Calculated properties

We ran ωB97M-V/C-PCM//B3LYP-D4 on the aqueous Si(SiH3)F2-H + OH⁻ reaction (Si-H cleavage, Si cluster model) (3 further explicit waters, etchant at 1 mol/L, associative path) (remark: this method missed its lab check) and found that its ΔG(separated reactants → reactant complex) at 25 °C is 36.9 kJ mol⁻¹, its Gibbs free energy of the intermediate (adduct) relative to the separated reactants at 25 °C is -60.6 kJ mol⁻¹, its ΔG‡ of TS2 measured from the separated reactants at 25 °C (Si–H scission and 3 H transfers) is 13.6 kJ mol⁻¹ and its relative free energy of the product complex (PC) at 25 °C, with the sum of the isolated reactants set to zero is -155.9 kJ mol⁻¹.